With DD-PBE0 on HSE06 geometries, we obtain for W on Hf's site next to Y on Hf's site in monoclinic HfO2 (P21/c) (charge -1, spin 1, about C1 symmetry, nucleus: W with 7 O at 1.99 to 2.19 Å, part of the defect and with the most spin) a Voronoi spin population of the atom of 1.493 electrons.